crystal & space group & method & result \\
\hline
Rh$_3$Au$_2$Bi$_8$ & Cmmm, orthorhombic & r²SCAN+rVV10 & resistivity × MFP, worst axis 19.0 ×10⁻¹⁶ Ω m² \\
Ti$_2$TaMo$_2$ & R$\bar{3}$m, rhombohedral & DFT (r2SCAN) & resistivity × MFP, worst axis 10.6 ×10⁻¹⁶ Ω m²; degree of spin polarization of the current 1 % \\
Fe8Sn2B3 & Pmmn & DFT (r2SCAN) & resistivity × MFP, worst axis 29.2 ×10⁻¹⁶ Ω m²; degree of spin polarization of the current 44 % \\
YRh2B & Cmcm & DFT (r2SCAN) & resistivity × MFP, worst axis 27.7 ×10⁻¹⁶ Ω m² \\